Task: estimate the r2SCAN meta-GGA result for ScTi4S8 in R-3m, No. 166.
Answer: imaginary part of the interband dielectric function at 3 eV 3.8 and imaginary part of the interband dielectric function at 5 eV 10